optB88-vdW//rev-vdW-DF2 gives an adlayer of CO on Si-terminated tetragonal MoSi2(112) (1.24 nm² cell) (remark: not checked against measurements; the surface itself rearranges; at best metastable in rev-vdW-DF2) a mean energy of adsorption per adsorbed species at 11.3 nm⁻² (more negative = stronger binding, zero = unbound) of -0.55 eV and a mean energy of adsorption per adsorbed species at 14.5 nm⁻² (more negative = stronger binding, zero = unbound) of -0.36 eV.
optB88-vdW//rev-vdW-DF2 gives CH₃-covered Ru(101̄1) (supercell area of 0.93 nm²) a mean energy of adsorption per adsorbed species at 1.1 nm⁻² (more negative = stronger binding, zero = unbound) of -2.50 eV, a mean energy of adsorption per adsorbed species at 3.2 nm⁻² (more negative = stronger binding, zero = unbound) of -2.47 eV, a mean energy of adsorption per adsorbed species at 5.4 nm⁻² (more negative = stronger binding, zero = unbound) of -2.32 eV, a mean energy of adsorption per adsorbed species at 7.6 nm⁻² (more negative = stronger binding, zero = unbound) of -2.18 eV, a mean energy of adsorption per adsorbed species at 8.6 nm⁻² (more negative = stronger binding, zero = unbound) of -2.08 eV and a mean energy of adsorption per adsorbed species at 9.7 nm⁻² (more negative = stronger binding, zero = unbound) of -2.03 eV.
RPBE//rev-vdW-DF2 predicts that AlCl-covered Rh(211) (supercell area of 1.07 nm²) (remark: not checked against measurements) has a mean energy of adsorption per adsorbed species at 0.9 nm⁻² (more negative = stronger binding, zero = unbound) of -3.50 eV, a mean energy of adsorption per adsorbed species at 2.8 nm⁻² (more negative = stronger binding, zero = unbound) of -3.39 eV, a mean energy of adsorption per adsorbed species at 4.7 nm⁻² (more negative = stronger binding, zero = unbound) of -3.26 eV, a mean energy of adsorption per adsorbed species at 7.5 nm⁻² (more negative = stronger binding, zero = unbound) of -3.15 eV, a mean energy of adsorption per adsorbed species at 9.4 nm⁻² (more negative = stronger binding, zero = unbound) of -2.99 eV and a mean energy of adsorption per adsorbed species at 11.2 nm⁻² (more negative = stronger binding, zero = unbound) of -2.71 eV.
optB88-vdW//rev-vdW-DF2 gives AlCl-covered Mo(111) (supercell area of 1.2 nm²) (remark: not checked against measurements) a mean energy of adsorption per adsorbed species at 2.5 nm⁻² (more negative = stronger binding, zero = unbound) of -3.47 eV, a mean energy of adsorption per adsorbed species at 3.3 nm⁻² (more negative = stronger binding, zero = unbound) of -3.49 eV, a mean energy of adsorption per adsorbed species at 4.2 nm⁻² (more negative = stronger binding, zero = unbound) of -3.45 eV, a mean energy of adsorption per adsorbed species at 5.0 nm⁻² (more negative = stronger binding, zero = unbound) of -3.38 eV, a mean energy of adsorption per adsorbed species at 5.8 nm⁻² (more negative = stronger binding, zero = unbound) of -3.33 eV and a mean energy of adsorption per adsorbed species at 7.5 nm⁻² (more negative = stronger binding, zero = unbound) of -3.17 eV.